optB88-vdW//r2SCAN+rVV10 gives the reaction O-H* + HfI4 → O-HfI3* + HI at a full inhibitor layer of trimethoxy(propyl)silane (bound by Si(nPr)(OMe)3 + H* → SiC5H13O2* + CH4O; 2.8 per nm²) on amorphous SiO$_2$ surface bearing 4.1 OH groups per nm² (in-plane cell area 1.45 nm²) (remark: not checked against measurements; one patch of a glass that a learned potential made; the slab has a lower form) an E$_{TS}$ − E(separated reactants) of 1.31 eV, an activation barrier relative to the adsorbed state of 1.98 eV, an increase in TS energy caused by the inhibitor, relative to the uninhibited surface, each at its best site of 2.17 eV, a reaction energy from the separated reactants to the adsorbed products of 1.30 eV and a reaction energy from the separated reactants to the separated products of 0.68 eV. r2SCAN+rVV10 predicts that the reaction Ru(EtCp)2 → C14H17Ru* + H* (by C-H scission; Ru(EtCp)2 = bis(ethylcyclopentadienyl)ruthenium) at a full inhibitor layer of pentanenitrile (bound by BuCN → C5H8N* + ½ H2; 2.5 per nm²), less one molecule per cell, on clean Ru(0001) (in-plane cell area 1.57 nm²) (remark: not checked against measurements) has an E$_{TS}$ − E(separated reactants) of -0.06 eV, an activation barrier relative to the adsorbed state of 0.86 eV, an increase in TS energy caused by the inhibitor, relative to the uninhibited surface, each at its best site of 2.23 eV and a reaction energy from the separated reactants to the adsorbed products of -1.01 eV. optB88-vdW//r2SCAN+rVV10 predicts that the reaction O-[C3H9Si]* + AlMe3 → O-AlMe2* + [C3H9Si]Me (AlMe3 = trimethylaluminium) at a full inhibitor layer of (dimethylamino)trimethylsilane (bound by SiMe3(NMe2) + H* → SiC3H9* + C2H7N; 2.7 per nm²) on amorphous Al$_2$O$_3$ surface bearing 7.2 OH groups per nm² (in-plane cell area 1.11 nm²) (remark: not checked against measurements; one patch of a glass that a learned potential made; the slab has a lower form) has an E$_{TS}$ − E(separated reactants) of 0.49 eV, an activation barrier relative to the adsorbed state of 1.38 eV, a reaction energy from the separated reactants to the adsorbed products of -0.71 eV and a reaction energy from the separated reactants to the separated products of 0.07 eV. r2SCAN+rVV10 predicts that the reaction Mo(CO)6 → Mo(CO)5* + CO* at a full inhibitor layer of thiophene (bound by thiophene → C4H4S*; 2.7 per nm²) on clean W(110) (in-plane cell area 1.48 nm²) (remark: not checked against measurements; the top may be a constrained point on the way into the layer) has an E$_{TS}$ − E(separated reactants) of 0.18 eV and an increase in TS energy caused by the inhibitor, relative to the uninhibited surface, each at its best site of 5.78 eV.